First-principles data

* Sc2B3O (space group R-3m): DFT (r2SCAN) bulk elastic modulus 120 GPa
* ThB2C (space group R-3m): r2SCAN+rVV10 formation energy from the elements -0.60 eV/atom
* Ag6GeSi2O9 (space group P2_12_12_1): hybrid DFT (HSE06) calculated min. direct gap 1.56 eV
* Cd2Sn3O8 (space group C2/m), temperature: 300: Boltzmann equation in PET-MAD, on a structure that the potential relaxed and DFT didn't orientationally averaged κ_ph at T = 300 K from the BTE with MLIP force constants 8.33 W m-1 K-1, κ_L along the highest-κ_L direction (BTE, MLIP, 300 K) 10.67 W m-1 K-1, lattice contribution to the thermal conductivity at 300 K, minimized over direction (Boltzmann equation, ML interatomic potential) 5.65 W m-1 K-1, κ_L,max/κ_L,min at 300 K (MLIP, BTE) 1.89, mean lattice contribution to the thermal conductivity at 300 K with all elements monoisotopic (Boltzmann equation, machine-learnt potential) 8.45 W m-1 K-1, average fractional linewidth Γ/ω at T = 300 K from the phonon BTE with an ML potential 1.70 %
* PtAlSn (space group F-43m): r2SCAN, for the best-conducting or the mean polarisation (remark: above a zero of ε1 at 2.15 eV that is too damped to count) energy of the lowest-lying plasmon mode for the most conducting or the mean polarization 15.70 eV
* BaAg2P4 (space group Fddd), (133) face: r2SCAN+rVV10 vacuum work function 3.92 eV
* Ca9Pd (space group P-3m1): r2SCAN, from the optical spectrum plasma frequency of the conduction electrons 2.27 eV
* Ba7LaSi16 (space group P-3m1): r2SCAN+rVV10 formation energy from the elements -0.47 eV/atom
* CsCuO (space group I4_1/acd): r2SCAN+U calculated density 4.65 g/cm3
* MgHf2N3 (space group Immm), (001) face: DFT (r2SCAN) vacuum work function 1.86 eV
* ScHfCu (space group I4mm): DFT (r2SCAN) largest local moment 0.17 μB, magnetisation μ_0M 0.13 T, absolute spin polarisation at the Fermi level 28 %, energy advantage of parallel spin alignment over the best alternative arrangement 7 meV per magnetic atom
* KAuAl2Te3Se (space group I4_1/acd): DFT (r2SCAN) bulk elastic modulus 25 GPa